Computed values

| formula | system | method | energy of mixing from Ge2AsP and Si2AsP as such sheets [meV/atom] |
|---|---|---|---|
| SiGeAsP | two-dimensional crystal | PBE | 6.978 |
| Si4Ge2As3P3 | two-dimensional crystal | PBE | 10.07 |
| SiGe5As3P3 | two-dimensional crystal | PBE | 5.299 |